Compound  Symmetry  Theory  Result
Y4PTeS2  P2/m  DFT (r2SCAN)  resistivity–mean free path product along the worst axis 37.4 ×10⁻¹⁶ Ω m²
LiCa2PuS4  P2/m  hybrid DFT (HSE06)  calculated E$_g$^dir 1.61 eV